Formula, Symmetry, System, Theory, Remark, ΔE_sub [eV]
MgTi2Sn, P4/mmm, "Pb substituting for Mg, 1 in 8", WC, doubtful: it includes the strain energy of another functional's geometry, 0.43
Ga2Al3PAs4, R3m, "Zn atom occupying an Al lattice site (site 2 of 3), 1/21 substitution", N12, doubtful: it includes the strain energy of another functional's geometry, 1.07
YBiO3, C2/c, "Zr substituting for Bi, 1 in 8", r²SCAN+D3(BJ), -, -4.54
HgZn2Te3, Cc, "Cu substituting for Zn (site 2 of 2), 1 in 12", TM, doubtful: it includes the strain energy of another functional's geometry, 1.10
InAlSe2, Cc, "Bi atom occupying a Se lattice site (site 2 of 2), 1/16 substitution", LDA, doubtful: it includes the strain energy of another functional's geometry, 2.18
hexagonal perovskite Ba5Nb4O15, -, "Zr atom occupying a Nb lattice site (3-fold site), 1/4 substitution", LDA, doubtful: it includes the strain energy of another functional's geometry, 1.34
Y3Sc2InN6, C2/m, "Zr atom occupying an Y lattice site (site 1 of 2), 1/9 substitution", SevenNet-l3i5+D3(BJ) (machine-learned potential), -, -0.54
MgLa2Sn9, P4/mmm, "As substituting for Sn (site 3 of 4), 1 in 18", rev-vdW-DF2, -, -0.06
Sn2BiTaO6, R3, "Al atom occupying a Sn lattice site (site 2 of 2), 1/8 substitution", rMS-RPBEl, doubtful: it includes the strain energy of another functional's geometry, -1.00
ZrRuI6, P31m, "Sc atom occupying a Zr lattice site, 1/6 substitution", r²SCAN+rVV10, doubtful: it includes the strain energy of another functional's geometry, -0.15
Mg2AgInS4, I-42m, "Bi atom occupying a Mg lattice site, 1/10 substitution", rMS-RPBEl, doubtful: it includes the strain energy of another functional's geometry, 4.43
Pb5HgTe6, C2/m, "Se atom occupying a Te lattice site (site 1 of 2), 1/24 substitution", GGA-PBEsol, -, -0.26
KLaIn2Cl6, R3, "S atom occupying a Cl lattice site (site 2 of 2), 1/18 substitution", GGA-PBEsol, -, 1.98
Al5B2P2As5, R3m, "Pb atom occupying an Al lattice site (site 2 of 5), 1/15 substitution", PET-OMat-S+D3(BJ) (machine-learned potential), -, 2.24
alpha-CuInSe2, -, "Hf atom occupying an In lattice site, 1/8 substitution", LDA, doubtful: it includes the strain energy of another functional's geometry, -0.21
wolframite-type ScTaO4, -, "Pb atom occupying a Sc lattice site, 1/4 substitution", rev-vdW-DF2, doubtful: it includes the strain energy of another functional's geometry, 7.94